With PET-MAD-S 1.6 (machine-learned potential), we obtain for YAlN2 (P2/m) a bulk elastic modulus of 174 GPa.
With hybrid DFT (HSE06), we obtain for Ca5S6Sr (#12) a calculated minimum direct band gap of 4.052 eV and a mh* (harmonic average over directions) of 0.502 m_e.
Calculations on Al2SeSn (#122) with PET-MAD-S 1.6 (machine-learned potential) yield a minimum optical phonon frequency ω_min at the Γ point (imaginary modes negative) of 62.21 1/cm, a Tr(κL)/3 at 300 K of 9.103 W/(m K), a lattice thermal conductivity perpendicular to the c axis at 300 K of 9.544 W/(m K), a lattice thermal conductivity κL along c at 300 K of 8.222 W/(m K) and a Tr(κL)/3 at 300 K with zero isotopic mass variance of 9.407 W/(m K).
Calculations on Ba3Mn2O8 (#166) with LDA+U yield a net magnetization of 0.31 μB per atom.
Calculations on AsBaHgNa (#216) with PET-OMAD-S (machine-learned potential) yield a bulk elastic modulus of 32 GPa.
Calculations on CdSe4TeZn4 (#160) with SevenNet-l3i5 (machine-learned potential) yield a formation energy of -0.62 eV atom⁻¹.
Calculations on MgHgS2 (P-4m2) (-3% uniaxial strain along [100], other dimensions held) with DFT (r2SCAN) yield a minimum optical phonon frequency ω_min at the Γ point (imaginary modes negative) of 44.70 1/cm.
With hybrid DFT (HSE06), we obtain for chalcopyrite AgGaS2 (I-42d) (+3% biaxial strain in the (110) plane) a minimum optical phonon frequency ω_min at the Γ point (imaginary modes negative) of 38.73 1/cm.
Calculations on MgSe2Zn (#160) with r2SCAN+rVV10 yield a mh* (harmonic average over directions) of 0.372 m_e.
With PET-OMat-S (machine-learned potential), we obtain for AuCdGaY (#216) (remark: without LO-TO splitting) a highest phonon wavenumber at q = 0 (without LO–TO splitting) of 149 1/cm.
Calculations on Cu2FeO6Sr3 (#12) (at the lattice parameters of Ca3FeCu2O6) with DFT (PBEsol) yield a net magnetization of 0.28 μB per atom.
Calculations on Sc3Zn2Ga (P4/mmm) with DFT (PBEsol) (remark: without LO-TO splitting) yield a highest phonon wavenumber at q = 0 (without LO–TO splitting) of 224 1/cm.